Crystal	Symmetry	Case	Functional	Remark	Result	experiment
Nb5Mo3	Cmmm	-	HSE06	-	volume 16.7 Å³/atom	-
Li₂LuO₆Br	No. 148	pressurized to 8 GPa	LDA	-	calculated minimum direct band gap 1.918 eV	-
MoFe3Si2	P4/mmm	-	r2SCAN	-	DOS within ~0.2 eV of EF 0.443 states/eV per atom	-
BaNiCu2	R3m	-	LAK	-	DOS within ~0.2 eV of EF 0.547 states/eV per atom; average Fermi velocity 4.955 10⁵ m/s	-
Cd2Zn2SSe3	Amm2	-	PET-MAD-S 1.6 (machine-learned potential)	-	Hill shear modulus 21.94 GPa; aggregate Young's modulus Y (VRH) 58.33 GPa; νH 0.329; longitudinal acoustic velocity (polycrystalline average) 4.058 km s⁻¹; polycrystalline transverse sound velocity 2.047 km s⁻¹; Debye temperature from elastic wave velocities 234.4 K	-
Rb2Na2HgAs2	R-3m	-	PBEsol+SOC	-	bulk modulus B 16 GPa	-
HfTiNbPd	No. 99	-	SevenNet-0 (machine-learned potential)	doubtful: it relaxed to a cell whose proportions differ from the given one's by over 8%	elastic stiffness coefficient c44 17.78 GPa; νH 0.445; longitudinal acoustic velocity (polycrystalline average) 4.214 km s⁻¹; polycrystalline transverse sound velocity 1.328 km s⁻¹; Debye temperature from elastic wave velocities 172.0 K	-
beta-cobalt aluminide	-	[110], [001] shear strain component = +2.4%	LDA	without LO-TO splitting	ω_max(Γ) 370 cm^-1	-
PbSnS₂	No. 186	-	HSE06	-	calculated band gap 1.15 eV	PbSnS2 (Pnma): optical gap 1.05 eV
ZnGeO3	C2/c	-	r2SCAN	-	average high-frequency dielectric constant 3.726; direction-averaged n(0) 1.930	-
Ti2Nb4CN5	P3m1	-	PBEsol	-	DOS within ~0.4 eV of EF 0.464 states/eV per atom; spin polarization P close to the Fermi level 4.81 %; maximum site-projected spin moment 0.259 Bohr magnetons	-
Hg3Zn2S4Te	R3m	-	Stillinger-Weber (force field)	-	bulk modulus B 80 GPa	-